Simulation summary

1. orthorhombic CdZr<sub>3</sub>N (space group Cmcm): r2SCAN+D3(BJ)-ATM density of states within about 0.2 eV of the Fermi energy 0.549 states/eV per atom
2. rhombohedral Be<sub>3</sub>Pb<sub>4</sub>S<sub>3</sub>Se<sub>4</sub> (space group R3m): DFT-HSE06 calculated band gap E<sub>g</sub> 0.56 eV
3. orthorhombic Eu<sub>2</sub>BiSb<sub>2</sub> (space group Immm): DFT-PBEsol first-shell Eu bond distance (max.) 3.362 Å
4. CdHg4Se3STe (space group C2221), +1% biaxial strain in the (010) plane: DFT-r2SCAN volume per atom 29.9 Å^3/atom